Computed values

Compound	Space group	Case	Theory	Remark	Electron affinity χ [eV]	expt.
BiKSe2	R-3m	(10-11) surface, terminated by a half layer of Bi over Se, from the bulk band edges	HSE06	-	3.15	-
ordered MgSe0.75S0.25	Pmn21	(100) surface, terminated by Mg2SeS over Mg2Se2, from the bulk band edges	r²SCAN+rVV10	-	3.03	-
apatite-type Ba10P6O24S	-	(01-12) surface, terminated by BaO (out of Ba3O) over O, O (out of PO3), a half layer of Ba, PO2 (out of PO3), 2 Ba (out of Ba3O) and Ba, from the bulk band edges	r2SCAN	-	0.62	-
lanthanum fluoride	P-3c1	(10-10) surface, terminated by F over LaF, F and F, from the bulk band edges	r2SCAN	-	1.05	-
CrGeSbO6	P42nm	(100) surface, ending in 3 O over CrGeSb, from the bulk band edges	HSE06	-	5.22	-
ordered Hf0.5Zr0.5O2	Cmmm	(010) surface, terminated by O over HfZrO2, from the bulk band edges	HSE06	-	3.21	-
arsenic selenide	Pnma	(101) surface, terminated by Se over Se, from the bulk band edges	HSE06	-	4.62	-
Sb2Te2S	R-3m	(0001) surface, terminated by Te over Sb, from the bulk band edges	r²SCAN+rVV10	-	4.39	-
ordered SnSe0.75S0.25	Pm	(10-1) surface, terminated by Sn over Se and S, from the bulk band edges	HSE06	-	4.04	-
Al4Sr3O9	P-1	(100) surface, terminated by O over Sr, from the bulk band edges	r2SCAN	-	0.92	-
lead(II) phosphate	C2/c	(100) surface, terminated by a half layer of Pb over O, from the bulk band edges	HSE06	-	1.49	-
CoSi3P3	P21	(100) surface, terminated by a half layer of Si over 2 P, Si and Si, from the bulk band edges	HSE06	-	3.82	-
Co2TeO3F2	Pnma	(010) surface, terminated by F over Co, from the bulk band edges	HSE06	-	2.77	-
VNbO5	Pnma	(101) surface, terminated by a half layer of O over Nb, from the bulk band edges	HSE06	-	6.34	-
PdTe2O5	C2/c	(110) surface, terminated by Te (out of TeO2) over O, 2 O (out of TeO2) and Te, from the bulk band edges	HSE06	-	2.90	-
magnesium manganite	I41/amd	(001) surface, terminated by a half layer of Mg over Mn2O4, from the bulk band edges	HSE06	-	3.19	-
In2MgF4	C2/c	(100) surface, terminated by In over F, from the bulk band edges	HSE06	-	2.18	-
Cs3Tl2Cl9	R-3c	(11-20) surface, ending in 2 Cl over 2 Cs, from the bulk band edges	r²SCAN+rVV10	-	4.14	-
galena (lead(II) sulfide)	Fm-3m	(111) surface, terminated by a half layer of Pb over S, from the bulk band edges	HSE06	-	3.14	PbS (Fm-3m): electron affinity = 4.6 eV (300 K)
Ca7CuPt2O12	C2	(001) surface, ending in O over 2 Ca, from the bulk band edges	r2SCAN	-	2.28	-
HgK2O2	I4/mmm	(110) surface, terminated by HgK2O2 over HgK2O2, from the bulk band edges	r2SCAN	-	1.83	-
aluminium oxychloride	Pmmn	(001) surface, terminated by Cl over Al, from the bulk band edges	r²SCAN+rVV10	-	1.58	-
YRbTe2	P63/mmc	(10-10) surface, terminated by Rb (out of RbTe2) over 2 Te (out of RbTe2) and 2 Y, from the bulk band edges	HSE06	-	2.39	-
LiNbO3-type magnesium metastannate	-	(11-20) surface, terminated by O over 2 O, from the bulk band edges	r2SCAN	-	5.11	-
ScNiON	P4/mmm	(001) surface, terminated by ScN over NiO, from the bulk band edges	HSE06	-	2.11	-
SnBi4S7	P-3m1	(0001) surface, terminated by S over Bi, S and Sn, from the bulk band edges	r²SCAN+rVV10	-	5.31	-
Y2Cs3Br9	R-3c	(01-12) surface, terminated by Br over Cs, from the bulk band edges	r²SCAN+rVV10	-	2.75	-
Ca3Mo2O7	Cc	(110) surface, ending in O (out of CaO) over Ca (out of CaO) and MoO2, from the bulk band edges	r²SCAN+U	-	2.48	-
rock-salt silver chloride	-	(311) surface, terminated by a half layer of Ag over Cl, from the bulk band edges	r2SCAN	-	4.91	AgCl (Fm-3m): electron affinity = 3 eV
C14H6K2O18Tb2	P-1	(01-1) surface, terminated by H (out of HO) over a half layer of H, K, O, O (out of HO) and H, from the bulk band edges	HSE06	4f levels left out	2.13	-
Mn3ZnO7	R-3	(0001) surface, terminated by Zn over 7 O, from the bulk band edges	r²SCAN+U	-	5.46	-
stannite CdCu2GeTe4	-	(001) surface, terminated by a half layer of Cu over 2 Te, from the bulk band edges	r²SCAN+rVV10	-	4.47	-